Computed values

compound; functional; remark; standard deviation over sites of the energy as a hydroxyl beside two trapped electrons less that as a hydride (charge -1) [eV]
hydrogen interstitial defect in a-In-Ta-O, In/Ta = 5/1; HISS; "a learned potential made the glass; not checked against measurements; some of its traps are shallow in r2SCAN, and may ionise in a larger cell"; 0.48
H at an interstitial site in amorphous In-Ga-Mg oxide (In:Ga:Mg = 1:1:1 at. ratio); HISS; "a learned potential made the glass; not checked against measurements; some of its traps are shallow in r2SCAN, and may ionise in a larger cell"; 0.43